Calculated properties

| Formula | Space group | System | Functional | Result |
|---|---|---|---|---|
| wurtzite SiGe | P63mc | - | AFQMC | atomisation energy per atom 4.382 eV atom⁻¹ |
| TiGaSi (titanium gallium silicide) | Cmcm | +2.4% biaxial strain parallel to (001), zero out-of-plane strain | hybrid DFT (HSE06) | near-Fermi-level density of states (DOS, window half-width ≈ 0.2 eV) 0.360 states/eV per atom; strain energy per atom 14.93 meV atom⁻¹; mean in-plane normal stress in the tension-positive convention 6.410 GPa |